With DD-RSH-CAM, we obtain for interstitial Al in MgZn7Se8 (F-43m) (an ordered alloy) (remark: a lower state may be missing; the guest may have taken a host atom's site; this method missed its lab check) a (+3/+1) thermodynamic transition level above the valence band edge of 2.18 eV and a (+3/+1) thermodynamic transition level below the conduction band edge of 1.03 eV. With HSE06, we obtain for Sn incorporated on the Si sublattice next to C incorporated on the Si sublattice (SnSi–CSi) in α-quartz SiO2 (in its lowest form at each charge) (remark: its two charges lie on unlike sites or axes; not checked against measurements) a (+1/0) thermodynamic transition level above the valence band edge of 0.96 eV, a d(ET − EV)/dp, +1/0 level of -110 meV/GPa and a d(EC − ET)/dp, +1/0 level of 215 meV/GPa. With DD-PBE0 on r2SCAN geometries, we obtain for an added Pt atom in a-SiCN:H (H content 39 at.%) (mean over cells' lowest sites) (remark: not checked against measurements; the glass is a bond-switching model) a (+2/0) thermodynamic transition level above the valence band edge of 1.56 eV and a (0/−1) thermodynamic transition level above the valence band edge of 4.31 eV. With HISS, we obtain for Cu on Al's site in rhombohedral LaAlO3 (R-3c) (net spin 1 μB at charge -1 and 0 μB at charge -2) (remark: this method missed its lab check) a (−1/−2) thermodynamic transition level above the valence band edge of 4.91 eV and a (−1/−2) thermodynamic transition level below the conduction band edge of 1.25 eV. Calculations on a native O interstitial next to the H interstitial (O_i–H_i) in beta-Ga2O3 (C2/m, monoclinic) (net spin 1 μB at charge +2 and 0 μB at charge +1) with DD-r2SCAN (remark: the pair isn't bound at some charges) yield a (+2/+1) thermodynamic transition level above the valence band edge of 1.54 eV and a (+2/+1) thermodynamic transition level below the conduction band edge of 4.01 eV. Calculations on Be incorporated on the Ce sublattice (BeCe) in ceria (CeO2) (Fm-3m, cubic) with G0W0 from r2SCAN + r2SCAN relaxation energies (remark: r2SCAN misplaces the host's 4f levels; a charge may not be stable; the host's gap may be too narrow; the carriers probably lie mostly on the host's atoms; not converged with the cell's size; not checked against measurements) yield a (+3/+2) thermodynamic transition level above the valence band edge of 0.66 eV. Calculations on the Cr interstitial next to a substitutional Au impurity (Cr_i–Au_Si) in Si (net spin 3 μB at charge 0 and 4 μB at charge -1) with r²SCAN (remark: one charge would lose its carrier to a band; this method missed its lab check) yield a (0/−1) thermodynamic transition level above the valence band edge of 0.83 eV and a (0/−1) thermodynamic transition level below the conduction band edge of -0.06 eV. With HSE06, we obtain for a native O interstitial next to Hf incorporated on the In sublattice (O_i–Hf_In) in ZnGaInO4 (P2/m, monoclinic) (with its cations ordered, on the In site with 6 O neighbours at a mean 2.19 Å, net spin 0 μB at charge +1 and 1 μB at charge 0, in a metastable form at charge +1) (remark: one charge is never the lowest (negative U)) a (+1/0) thermodynamic transition level above the valence band edge of 2.45 eV and a (+1/0) thermodynamic transition level below the conduction band edge of 0.57 eV. With dielectric-dependent range-separated hybrid r2SCAN, we obtain for in-plane C_Te + V_Te pair in a suspended 2H-MoTe2 monolayer (remark: the defect holds the carrier little better than the perfect sheet does; such values missed their lab check) a (−1/−2) thermodynamic transition level above the valence band edge of 1.84 eV, a (−1/−2) thermodynamic transition level below the conduction band edge of 0.06 eV and a charge-state transition energy E(-1/-2) on the absolute vacuum scale of -3.56 eV. Calculations on the Ag interstitial (Ag_i) in AlGa3P4 (P-43m, cubic) (an ordered alloy) with HSE06 (remark: a lower state may be missing; less sure for a partly filled d or f shell; this method missed its lab check) yield a (+1/−1) thermodynamic transition level above the valence band edge of 1.94 eV and a (+1/−1) thermodynamic transition level below the conduction band edge of 0.35 eV. With HSE06, we obtain for S incorporated on the O sublattice next to Mg incorporated on the Hf sublattice (SO–MgHf) in m-HfO2 (in its lowest form at each charge) (remark: its two charges lie on unlike sites or axes; not checked against measurements) a (+2/0) thermodynamic transition level above the valence band edge of 2.53 eV, a d(ET − EV)/dp, +2/0 level of 0 meV/GPa and a d(EC − ET)/dp, +2/0 level of 0 meV/GPa. Calculations on S on C's site next to a vacancy of Si in 4H-SiC (P63mc) (in its lowest form at each charge) with r²SCAN (remark: the spin is unsure; its two charges lie on unlike sites or axes; not checked against measurements) yield a (+1/0) thermodynamic transition level above the valence band edge of 0.92 eV, a d(ET − EV)/dp, +1/0 level of -4 meV/GPa and a d(EC − ET)/dp, +1/0 level of 6 meV/GPa. Calculations on an extra Co atom in silicon-rich hydrogenated amorphous silicon nitride (SiN:H) with 13% H (mean over cells' lowest sites) with r2SCAN+rVV10 on r2SCAN geometries (remark: not checked against measurements; the glass is a bond-switching model) yield a (+1/−1) thermodynamic transition level above the valence band edge of 1.00 eV. Calculations on P incorporated on the Ge sublattice next to Al incorporated on the Ge sublattice (PGe–AlGe) in alpha-quartz GeO2 (in its lowest form at each charge) with r²SCAN (remark: its two charges lie on unlike sites or axes; not checked against measurements) yield a (+1/0) thermodynamic transition level above the valence band edge of 0.23 eV, a d(ET − EV)/dp, +1/0 level of 10 meV/GPa and a d(EC − ET)/dp, +1/0 level of 32 meV/GPa. Calculations on Sn on Te's site in Bi3SbTe6 (R-3m) (an ordered alloy, on the 6c site with 3 Bi neighbours at a mean 3.07 Å) with HSE06 (remark: a charge may not be stable; spin-orbit coupling matters here, and is left out; this method missed its lab check) yield a (+4/0) thermodynamic transition level above the valence band edge of 0.25 eV and a (+4/0) thermodynamic transition level below the conduction band edge of 0.47 eV. With r2SCAN+rVV10 with HSE06 band edges, we obtain for the Ta interstitial (Ta_i) in Ge4SeS3 (P-1, triclinic) (an ordered alloy) (remark: a lower state may be missing; spin-orbit coupling matters here, and is left out; less sure for a partly filled d or f shell; a charge may not be stable) a (0/−1) thermodynamic transition level above the valence band edge of 0.93 eV and a (0/−1) thermodynamic transition level below the conduction band edge of 0.69 eV. With r2SCAN with HSE06 band edges, we obtain for the Cr interstitial (Cr_i) in rhombohedral YOF (remark: a lower state may be missing; less sure for a partly filled d or f shell; the carriers may be the host's own; a charge may not be stable; the host's gap may be too narrow) a (0/−1) thermodynamic transition level above the valence band edge of 6.16 eV, a (0/−1) thermodynamic transition level below the conduction band edge of 0.48 eV, a (−1/−2) thermodynamic transition level above the valence band edge of 6.27 eV and a (−1/−2) thermodynamic transition level below the conduction band edge of 0.37 eV. With DD-r2SCAN, we obtain for a C vacancy next to a substitutional Be impurity (VC–BeC) in C (Fd-3m, cubic) (net spin 0 μB at charge 0 and 1 μB at charge -1) a (0/−1) thermodynamic transition level above the valence band edge of 2.05 eV and a (0/−1) thermodynamic transition level below the conduction band edge of 3.54 eV. With DD-r2SCAN, we obtain for C incorporated on the O sublattice (CO) in hexagonal La2O3 (net spin 1 μB at charge +3 and 2 μB at charge +2, in a metastable form at charge +2) (remark: one charge is never the lowest (negative U)) a (+3/+2) thermodynamic transition level above the valence band edge of 4.47 eV and a (+3/+2) thermodynamic transition level below the conduction band edge of 1.56 eV. Calculations on F incorporated on the O sublattice next to C incorporated on the O sublattice (FO–CO) in α-Al2O3 (R-3c, rhombohedral) (in its lowest form at each charge) with r²SCAN (remark: the pair may not be bound; the spin is unsure; its two charges lie on unlike sites or axes; not checked against measurements) yield a (+2/+1) thermodynamic transition level above the valence band edge of 1.64 eV, a d(ET − EV)/dp, +2/+1 level of -8 meV/GPa and a d(EC − ET)/dp, +2/+1 level of 58 meV/GPa. Calculations on a vacant Ga site next to Mg incorporated on the Ga sublattice (VGa–MgGa) in GaN (net spin 0 μB at charge 0 and 1 μB at charge -1, in a metastable form at charge -1) with HSE06 yield a (0/−1) thermodynamic transition level above the valence band edge of 1.90 eV and a (0/−1) thermodynamic transition level below the conduction band edge of 1.32 eV. With DD-RSH-CAM, we obtain for the Mn interstitial (Mn_i) in B4C (Cm, monoclinic) (remark: a lower state may be missing; less sure for a partly filled d or f shell; a charge may not be stable; this method missed its lab check) a (−1/−2) thermodynamic transition level above the valence band edge of 3.93 eV and a (−1/−2) thermodynamic transition level below the conduction band edge of 0.09 eV. Calculations on Ba incorporated on the Ge sublattice (BaGe) in cristobalite-like GeSe2 (I-42d, tetragonal) with G0W0 from r2SCAN + r2SCAN+rVV10 relaxation energies (remark: a charge may not be stable; not converged with the cell's size; not checked against measurements) yield a (+1/0) thermodynamic transition level above the valence band edge of 0.79 eV. Calculations on a single In impurity atom in densified SiO2 glass (mean over cells' lowest sites) with r²SCAN (remark: not checked against measurements; the glass is a bond-switching model) yield a (+3/+1) thermodynamic transition level above the valence band edge of 0.69 eV and a (+1/0) thermodynamic transition level above the valence band edge of 5.13 eV. Calculations on an extra Fe atom in amorphous Si3N4 (mean over cells' lowest sites) with r²SCAN (remark: not checked against measurements; a learned potential made the glass; the guest binds to a flaw of the glass in some cells; charge or spin leaves the guest in some cells; inside a band) yield a (+3/+2) thermodynamic transition level above the valence band edge of -0.38 eV. With DD-RSH-CAM, we obtain for B incorporated on the S sublattice (BS) in 1T-HfS2 (remark: a charge may not be stable) a (+1/−2) thermodynamic transition level above the valence band edge of 1.83 eV, a (+1/−2) thermodynamic transition level below the conduction band edge of 0.24 eV, a (−2/−3) thermodynamic transition level above the valence band edge of 1.98 eV and a (−2/−3) thermodynamic transition level below the conduction band edge of 0.08 eV. In experiments on Al5Y3O12 (garnet, Ia-3d), the defect level above the valence band is 2.4 eV (for Ce, deep donor (0/+), Ce3+/Ce4+, Y site, photoconductivity onset). With G0W0 from r2SCAN + r2SCAN relaxation energies, we obtain for Ce incorporated on the Y sublattice (CeY) in Al5Y3O12 garnet (remark: less sure for a partly filled d or f shell; the host's gap may be too narrow; a doubtful quasiparticle; not converged with the cell's size; not checked against measurements) a (+1/0) thermodynamic transition level above the valence band edge of 3.36 eV. With r²SCAN, we obtain for N on O's site in amorphous In-Zn oxide (In:Zn = 5:1) (at an O site originally bonded to In at 2.05 Å, In at 2.09 Å, In at 2.09 Å) (remark: a learned potential made the glass; not checked against measurements, and a related check on crystals missed; one site in one model; may include the glass's own relaxation; in a larger cell the conduction band may take its electrons; includes a lasting rearrangement of the glass) a (+1/−1) thermodynamic transition level above the valence band edge of 0.62 eV. With DD-PBE0 on r2SCAN geometries, we obtain for a single Sn interstitial in amorphous SiO2 containing one OH group for every six Si atoms (mean over cells' lowest sites) (remark: not checked against measurements; the glass is a bond-switching model) a (+2/0) thermodynamic transition level above the valence band edge of 5.42 eV. With HSE06, we obtain for Pd incorporated on the Ti sublattice (PdTi) in TiZrPb2O6 (R3m, rhombohedral) (remark: less sure for a partly filled d or f shell; a charge may not be stable; the host's gap is unsure) a (0/−1) thermodynamic transition level above the valence band edge of 1.76 eV, a (0/−1) thermodynamic transition level below the conduction band edge of 2.15 eV, a (−1/−2) thermodynamic transition level above the valence band edge of 1.88 eV and a (−1/−2) thermodynamic transition level below the conduction band edge of 2.04 eV. Calculations on Rh incorporated on the Hf sublattice (RhHf) in ZrHfO4 (Pc, monoclinic) (net spin 0 μB at charge -1 and 1 μB at charge -2) with HSE06 yield a (−1/−2) thermodynamic transition level above the valence band edge of 3.59 eV and a (−1/−2) thermodynamic transition level below the conduction band edge of 2.03 eV. With r²SCAN, we obtain for Mg on In's site in bixbyite In2O3 (Ia-3) (on the In site with 6 O neighbours at a mean 2.19 Å, net spin 1 μB at charge 0 and 0 μB at charge -1, in a metastable form at charge -1) (remark: the same atoms are lower as another defect; this method missed its lab check) a (0/−1) thermodynamic transition level above the valence band edge of 0.28 eV and a (0/−1) thermodynamic transition level below the conduction band edge of 1.39 eV.